{"formula": "low-density amorphous InGaZnO4 (5.53 g/cm³)", "case": "O atom (bonded to 2 Ga and 1 Zn; 3.26 Å from the defect) at interstitial H (charge -1; as a hydroxyl; nearest metals Ga at 2.3 Å, Zn at 2.6 Å, In at 2.8 Å, In at 2.8 Å and Zn at 2.9 Å)", "xc": "LAK on r2SCAN geometries", "remark": "such values missed their lab check; a learned potential made the glass; it may ionize in a larger cell; metals trap two of the electrons, and in HSE06 such forms are almost never as stable as charge +1; includes a lasting rearrangement of the glass", "¹⁷O quadrupole coupling C_Q (eQV_zz/h) [MHz]": 5.27}